Calculated properties

| Compound | Symmetry | Case | Theory | Remark | Result | measured |
|---|---|---|---|---|---|---|
| CaAl2HfO6 | P4/mmm, tetragonal | - | r²SCAN+rVV10 | - | energy of formation -3.26 eV per atom | - |
| Pb2AlTaO6 | P4/mmm | - | GGA-PBE | without LO-TO splitting | top optical phonon 702 cm⁻¹ | - |
| InGaAl4As6 | C222 | - | LDA | - | mean electron mass 0.07 electron masses | - |
| Ca2Ir2O5 | Pbam, orthorhombic | - | LDA | - | density of states within about 0.4 eV of the Fermi level 0.540 states/eV per atom | - |
| stibiocolumbite (SbNbO4) | - | - | GGA-PBEsol | without LO-TO splitting | top optical phonon 881 cm⁻¹ | - |
| Tl2SrGeI6 | P4/mmm | at 1.5 GPa | HSEsol | - | theoretical smallest direct gap 1.751 eV | - |
| SnMgSiGeN4 | Cm | +2% biaxial strain in the (001) plane | r²SCAN | - | volume 13.0 Å³ per atom | - |
| rutile TiO2 | - | - | vdW-DF | doubtful | mean electron mass 0.91 electron masses | TiO2 (anatase, I41/amd): electron mass = 1 m_e (smallest effective mass, slightly oxygen-deficient) |
| B2 CoFe | Pm-3m | - | EAM (force field) | - | longitudinal speed of sound in a polycrystal 5.772 km/s; transverse speed of sound in a polycrystal 2.857 km/s; elastic Debye temperature 424.5 K | - |
| Cu2HgSnS4 | I-4, tetragonal | - | PBE+D3 | doubtful: it includes the strain energy of another functional's geometry | energy of formation -0.35 eV per atom | - |
| Zn2CdGa2GeO8 | Cm, monoclinic | -1% axial strain in the [010] direction | PET-MAD-S 1.6 (machine-learned potential) | - | energy relative to the unstrained cell 0.615 meV/atom; uniaxial stress, positive in tension -1.738 GPa | - |
| CuTe2Br | P21/c, monoclinic | - | r²SCAN+D4 | doubtful | mean electron mass 0.71 electron masses | - |